Simulation summary

formula & symmetry & system & theory & remark & result \\
\hline
NdFeO3 & Pnma & (100) surface, ending in 2 O over Nd & r2SCAN+U & 4f moments left out & site-projected magnetic moment of the outermost Fe atoms 3.77 μ_B \\
(111) L12 Co₃V surface & - & outermost layer Co3V, subsurface Co3V & r2SCAN meta-GGA & - & site-projected magnetic moment of the outermost Co atoms 1.61 μ_B; site-projected magnetic moment of the outermost V atoms 1.70 μ_B \\
(100) C₈H₁₀Cl₂MnN₄O₂ surface & C2/c & outermost layer H, subsurface C & r2SCAN+rVV10 & - & site-projected magnetic moment of the outermost Mn atoms 4.23 μ_B \\
(100) Cr₃Rh surface & Pm3̄n & outermost layer half a plane of Cr, subsurface Cr₂Rh & r2SCAN meta-GGA & - & site-projected magnetic moment of the outermost Cr atoms 3.42 μ_B \\
(100) MoO₆ScZr surface & P4₂nm & outermost layer O, subsurface 2 O & r2SCAN+U & - & site-projected magnetic moment of the outermost Mo atoms 0.44 μ_B \\
(101̄1) BCo₄Tm surface & P6/mmm & outermost layer half a plane of Tm, subsurface Co & r2SCAN meta-GGA & 4f moments left out & site-projected magnetic moment of the outermost Co atoms 1.90 μ_B \\
GdScO₃ (gadolinium scandium oxide) & P6₃/mmc & (112̄0) face, outermost layer GdScO₃, subsurface GdScO₃ & r2SCAN meta-GGA & - & site-projected magnetic moment of the outermost Gd atoms 6.81 μ_B \\
(010) C₁₂H₁₀Eu₂O₁₆ surface & P1̄ & outermost layer O, subsurface O and EuH & r2SCAN+rVV10 & - & site-projected magnetic moment of the outermost Eu atoms 6.07 μ_B \\
(001) Eu₂H₄Pd surface & Pnma & outermost layer Eu, subsurface 2 H & r2SCAN meta-GGA & - & site-projected magnetic moment of the outermost Eu atoms 6.75 μ_B \\
(100) CuO₁₀P₂Ti₂ surface & P2₁/c & outermost layer half a plane of Cu, subsurface O & r2SCAN meta-GGA & - & site-projected magnetic moment of the outermost Cu atoms 0.64 μ_B \\
(101) åkermanite-type CoO₇Si₂Sr₂ surface & - & outermost layer O (out of 3 O), subsurface Sr, 2 O (out of 3 O) and Si & r2SCAN+U & - & site-projected magnetic moment of the outermost Co atoms 2.43 μ_B \\
(010) double perovskite IrLa₂O₆Zn surface & - & outermost layer 2 O, subsurface La & r2SCAN meta-GGA & - & site-projected magnetic moment of the outermost Ir atoms 0.43 μ_B \\
In2Cr3F8 & P-1 & (121) surface, ending in 4 F over InCr & r2SCAN+U+rVV10 & - & site-projected magnetic moment of the outermost Cr atoms 2.97 μ_B \\
SrCu₂(BO₃)₂ (strontium copper borate) & I4/mcm & (112) face, outermost layer O (out of 3 O), subsurface B, 2 O, Cu, 2 O (out of 3 O) and Sr₂Cu₂B₂O₂ & r2SCAN meta-GGA & - & site-projected magnetic moment of the outermost Cu atoms 0.04 μ_B \\
(311) C15 Rh₂Yb surface & - & outermost layer half a plane of Rh, subsurface Yb & r2SCAN meta-GGA & - & site-projected magnetic moment of the outermost Yb atoms 0.30 μ_B \\
(101̄0) BaF₆Mn₂ surface & P3̄1m & outermost layer 2 F, subsurface Mn & r2SCAN+U & - & site-projected magnetic moment of the outermost Mn atoms 3.96 μ_B \\
(010) Cs₂Mn₃Te₄ surface & Ibam & outermost layer Mn, subsurface CsTe₂ & r2SCAN+rVV10 & - & site-projected magnetic moment of the outermost Mn atoms 4.32 μ_B \\
(101) HoMnSi surface & Pnma & outermost layer HoSi, subsurface Ho & r2SCAN meta-GGA & 4f moments left out & site-projected magnetic moment of the outermost Mn atoms 3.62 μ_B \\
(101) B₂CCo₂Tm surface & I4/mmm & outermost layer half a plane of Tm, subsurface Co & r2SCAN meta-GGA & 4f moments left out & site-projected magnetic moment of the outermost Co atoms 1.42 μ_B \\
(101̄1) Co₃FeGa₂ surface & P3̄m1 & outermost layer 0.5 Co (out of 3 Co), subsurface half a plane of Ga, 2.5 Co (out of 3 Co) and Fe₂Ga & r2SCAN meta-GGA & - & site-projected magnetic moment of the outermost Co atoms 1.90 μ_B; site-projected magnetic moment of the outermost Fe atoms 3.01 μ_B \\
(100) NaO₆Si₂V surface & C2/c & outermost layer half a plane of NaV, subsurface O & r2SCAN+U & - & site-projected magnetic moment of the outermost V atoms 1.43 μ_B \\
(010) Au₂CuF₈ surface & P2₁/c & outermost layer F, subsurface Au & r2SCAN meta-GGA & - & site-projected magnetic moment of the outermost Cu atoms 0.76 μ_B \\
(101̄0) AlLa₃MnS₇ surface & P6₃ & outermost layer S, subsurface S and La & r2SCAN meta-GGA & - & site-projected magnetic moment of the outermost Mn atoms 4.20 μ_B \\
(011) CrCuS₄Zr surface & Imma & outermost layer half a plane of Cr, subsurface Cu & r2SCAN meta-GGA & - & site-projected magnetic moment of the outermost Cr atoms 2.98 μ_B \\
(101̄4) rhombohedral cobalt zirconium hexafluoride surface & - & outermost layer half a plane of F, subsurface half a plane of F and CoZrF₂ & r2SCAN+U & - & site-projected magnetic moment of the outermost Co atoms 2.56 μ_B \\
(201̄) La₆O₁₂Sn surface & P1̄ & outermost layer O, subsurface 3 O & r2SCAN meta-GGA & - & site-projected magnetic moment of the outermost O atoms 0.76 μ_B \\
(001) Br₆Rb₂W surface & C2/m & outermost layer RbBr₃, subsurface W & r2SCAN+U+rVV10 & - & site-projected magnetic moment of the outermost W atoms 1.39 μ_B \\
(0001) CdI2-type vanadium(II) iodide surface & - & outermost layer I, subsurface V & r2SCAN+U+rVV10 & - & site-projected magnetic moment of the outermost V atoms 2.70 μ_B \\
(001) Cu₂O₅Ru surface & C2/m & outermost layer O, subsurface Ru & r2SCAN meta-GGA & - & site-projected magnetic moment of the outermost Ru atoms 0.47 μ_B; site-projected magnetic moment of the outermost Cu atoms 0.34 μ_B \\